[HSE06] zinc-blende gallium arsenide, N_As–Se_As pair, charge 0, spin 1/2, about Cs symmetry, nucleus: Se with 4 Ga at 2.53 to 2.70 Å, part of the defect, 2.7 Å from the atom with the most spin (remark: this charge is never the stable one; the cell is far too small for this state; rough, as it's sensitive to the k-mesh; the isotropic part lacks core polarization; in a test radical the isotropic part was over 25% off the all-electron value): principal ⁷⁷Se hyperfine value (smallest in size) = 60.4 MHz, principal ⁷⁷Se hyperfine value (middle in size) = 63.6 MHz, principal ⁷⁷Se hyperfine value (largest in size) = 78.8 MHz